Calculated properties

Crystal, Space group, Case, Theory, Result
ScAg2, I4/mmm, "(001) surface, 9.0 Å film", PBE, density of states within about 0.2 eV of the Fermi level 0.956 states/eV per atom
Ti2CN, P4/mmm, "(110) surface, 8.6 Å film", PBE, density of states within about 0.2 eV of the Fermi level 0.269 states/eV per atom
Ti2SiGe, C2/m, -, LDA, density of states within about 0.2 eV of the Fermi level 0.558 states/eV per atom
neodymium hexaboride, Pm-3m, "(110) surface, 8.7 Å film", r²SCAN, density of states within about 0.2 eV of the Fermi level 0.543 states/eV per atom; spin polarisation near the Fermi level 63.14 %; largest spin moment on one atom 3.388 μB
RhNiAl2, P4/mmm, "(110) surface, 10.4 Å film", optB88-vdW, density of states within about 0.2 eV of the Fermi level 0.464 states/eV per atom
BaNi2As2, C2/m, "(001) surface, 7.8 Å film", PBE, density of states within about 0.2 eV of the Fermi level 0.548 states/eV per atom
W5Mo2, Fmmm, -, PBEsol, density of states within about 0.2 eV of the Fermi level 0.494 states/eV per atom
MoAg, P21/m, "(010) surface, 12.3 Å film", PBE, density of states within about 0.2 eV of the Fermi level 0.712 states/eV per atom